Crystal & System & Method & Remark & Result \\
\hline
Pbcn Hf0.5Zr0.5O2 (101) slab in vacuum (8 cation layers) & Miller indices referred to a 4.9 × 5.7 × 5.2 Å cell, alternating Hf and Zr planes, 3 H2O adsorbed per 41 Å² cell on each surface & r²SCAN+rVV10 & not checked against measurements & effective CN in cation plane 1, numbered from the surface inward and averaged over both faces 5.55; effective CN in cation plane 2, numbered from the surface inward and averaged over both faces 5.9; effective CN in cation plane 3, numbered from the surface inward and averaged over both faces 5.8; effective CN in cation plane 4, numbered from the surface inward and averaged over both faces 5.8 \\
polar o-phase (Pca21) ZrO2 (011) film with 8 layers of metal ions and vacuum on both sides & clean slab at -1.5% equibiaxial strain, polar axis along [001] & r²SCAN+rVV10 & not checked against measurements; it may have no barrier to the lower form; only metastable & effective coordination number (ECN) in cation layer 1, counting from the positively polarised face 4.6; effective coordination number (ECN) in cation layer 2, counting from the positively polarised face 6.3; effective coordination number (ECN) in cation layer 3, counting from the positively polarised face 6.6; effective coordination number (ECN) in cation layer 4, counting from the positively polarised face 6.6; effective coordination number (ECN) in cation layer 5, counting from the positively polarised face 6.4; effective coordination number (ECN) in cation layer 6, counting from the positively polarised face 6.6 \\
a free-standing (0001) film of 6 cation layers cut from wurtzite (P63mc) GaN & 2×2 cell, with 1 × (OH⁻ added on the positive face and H⁺ added on the negative face) per 35 Å² cell & r²SCAN+rVV10 & not checked against measurements; without spin, though a triplet is lower in r2SCAN+rVV10; it may have no barrier to the lower form; only metastable & effective coordination number (ECN) in cation layer 1, counting from the positively polarised face 3.4; effective coordination number (ECN) in cation layer 2, counting from the positively polarised face 3.8; effective coordination number (ECN) in cation layer 3, counting from the positively polarised face 4.0; effective coordination number (ECN) in cation layer 4, counting from the positively polarised face 4.0; effective coordination number (ECN) in cation layer 5, counting from the positively polarised face 4.0; effective coordination number (ECN) in cation layer 6, counting from the positively polarised face 3.8 \\
unsupported (10-10) slab of corundum-type α-Al2O3 (space group R-3c) containing 12 cation layers & indexing cell: 4.8 × 4.8 × 13.0 Å, surface substitution: 3 O by 2 N, substitutions per face: 2 per 62 Å² cell & r²SCAN+rVV10 & not checked against measurements & effective CN in cation plane 1, numbered from the surface inward and averaged over both faces 3.4; effective CN in cation plane 2, numbered from the surface inward and averaged over both faces 4.3; effective CN in cation plane 3, numbered from the surface inward and averaged over both faces 5.3; effective CN in cation plane 4, numbered from the surface inward and averaged over both faces 5.7; effective CN in cation plane 5, numbered from the surface inward and averaged over both faces 5.8; effective CN in cation plane 6, numbered from the surface inward and averaged over both faces 5.8 \\
a free-standing (001) film of 10 cation layers cut from rutile (P42/mnm) TiO2 & 2×2 cell, with 2 × (3 O replaced by 2 N) on each face per 84 Å² cell & r²SCAN+rVV10 & not checked against measurements & eff. coordination no., cation layer 1 from the higher-vacuum-level side 3.6; eff. coordination no., cation layer 2 from the higher-vacuum-level side 4.5; eff. coordination no., cation layer 3 from the higher-vacuum-level side 5.7; eff. coordination no., cation layer 4 from the higher-vacuum-level side 5.8; eff. coordination no., cation layer 5 from the higher-vacuum-level side 5.9; eff. coordination no., cation layer 6 from the higher-vacuum-level side 5.9 \\